First-principles data

SrLa₄Ag₅, (110) slab, approx. thickness 8 Å, Au instead of the outermost Ag; HSE06; calculated band gap: 0.00 eV
GeSi₃C₃Sn(010) surface (Amm2), 13.8 Å thin film; r2SCAN; calculated band gap: 0.00 eV
LaScAgGa(110) surface (F4̄3m), 10.1 Å thin film; r2SCAN+SOC; calculated band gap: 0.00 eV
MnAu₃ (P6₃/mmc); PBEsol+DMFT (remark: not the ground state); calculated band gap: 0.00 eV